Computed values

Ir(CH₂CHCH₂)(CO)₃(ads) → Ir(CH₂CHCH)(CO)₃(ads) + H(ads) on Ir(211) at a H precoverage of 5.5 nm⁻², 1.82 nm² cell / harmonic transition-state theory on optB88-vdW//rev-vdW-DF2 (remark: the same calculation in rev-vdW-DF2 missed its lab check on clean surfaces' barriers; may be too fast, as any rise to the separated fragments isn't counted) / log10 of the reaction probability per collision from the gas (300 °C, if the layer doesn't block it) 0.0
amorphous Ga-Zn oxide (Ga:Zn = 1:1), 10 non-hydroxyl O atoms (those within 4 Å of the defect) at interstitial H (charge +1; as a hydroxyl; nearest metals Zn at 2.3 Å, Zn at 2.3 Å, Ga at 2.4 Å, Zn at 2.5 Å and Ga at 3.0 Å) / r2SCAN meta-GGA (remark: not checked against measurements; a learned potential made the glass; without the cell's charged background, about 0.2 eV higher per unit of positive charge) / mean initial-state O 1s binding-energy shift (relative to the same atoms without the defect) 0.22 eV
cobalt disilicide (CoSi₂) (Fm-3m), Pd at the Si position, rich limits set by the pure elements or spontaneous vacancies, ignoring other compounds / r2SCAN meta-GGA (remark: not checked against measurements) / solution energy (Co-rich, Pd from bulk Pd) 0.74 eV / solution energy (Si-rich, Pd from bulk Pd) 1.35 eV
reaction Ni(dmap)2* → Ni(dmap)* + dmap* on Al/Ni-terminated NiAl(110) precovered with 21.9 Ni per nm², 1.64 nm² cell, dmap: 1-dimethylamino-2-propoxide / RPBE//rev-vdW-DF2 (remark: may include the slab's own magnetism; the program warned about an electronic state; DFT didn't follow the whole path) / activation barrier from the adsorbed reactant 0.07 eV / energy of the transition state relative to the gas-phase reactant -0.44 eV
metallic rhodium (Rh) (Fm-3m), cobalt as a solute on the (111) face, unreconstructed, with the B step (close-packed, with a triangular microfacet), on the vicinal (332) surface with terraces 12.3 Å wide, one Co per 8.0 Å of step, with Co attached to the step as an adatom / DFT (PBEsol) / height above the unrelaxed step edge -0.27 Å / offset from the unrelaxed step edge towards the lower terrace 2.12 Å / shortest Co-Rh distance 2.40 Å
Sn substituting for Zn near the a-Al₂O₃/a-InGaZn₄O₇ interface, 0.3 Å into the amorphous Al2O3 from interface 2, at a site bonded to 3 O / HSE06 hybrid DFT (remark: one site in one model) / net spin moment (charge state 0) 0.00 μB / length of the Sn atom's shortest bond, to O (charge state 0) 2.200 Å / intrinsic atomic orbital (IAO) charge of the Sn atom (charge state 0) 1.08 e
hafnium orthosilicate (HfSiO₄) (I4₁/amd), Ce at the Hf position / HSE06 hybrid DFT (remark: less sure for a partly filled d or f shell; the host's gap may be too narrow; not checked against measurements) / transition level above valence band (0/-1) 3.89 eV / transition level below conduction band (0/-1) 3.36 eV
one Br atom on free-standing monolayer 1H-MoS2 with O in place of one S of the upper face / transition-state theory on r2SCAN+rVV10 (remark: not checked against measurements; bonds of the sheet break open; new bonds form within the sheet; the atom probably desorbs more easily than it passes; rough, by a factor of ten or more; no tunnelling) / log10 of the rate of crossing the barrier through the sheet in s⁻¹ (from where it lands from above, 25 °C) -132.0 / log10 of the prefactor for crossing the barrier through the sheet in s⁻¹ (from where it lands from above, 25 °C) 11.0 / log10 of the rate of crossing the barrier through the sheet in s⁻¹ (from where it lands from above, 400 °C) -52.3 / log10 of the prefactor for crossing the barrier through the sheet in s⁻¹ (from where it lands from above, 400 °C) 11.0